According to r2SCAN, the neutral Vac_Co defect in Al9Co2Sr (space group #191) (Co-rich conditions) has an E_f of 2.24 eV.

According to HSE06, Zn2Sr2As3 (space group #12) has a calculated bandgap energy of 0.68 eV.